crystal, system, method, remark, restoring force on the departing fragment at 293.36 fs [eV/Å], restoring force on the departing fragment at 351.57 fs [eV/Å], restoring force on the departing fragment at 439.08 fs [eV/Å], restoring force on the departing fragment at 550.73 fs [eV/Å], restoring force on the departing fragment at 613.55 fs [eV/Å]
"amorphous HfO2 with 6.7 OH per nm², then with OH replaced by Cl at 1.7 per nm²", "recoil ejection of Hf from the surface, kick along the outward normal to the Hf atom, which has 6 Hf-O and 1 Hf-Cl bonds to the surface and lies 3.57 Å below the highest atom, 1.19 nm² cell at 0 K, one trajectory after a recoil of 12.68 eV, the departing fragment being the kicked atoms with any ligands that hung on them, less any that have broken away", r2SCAN molecular dynamics, "may be off, as the trajectory didn't conserve energy well; a learned potential made the glass", -0.22, 1.54, -0.83, -1.10, 4.90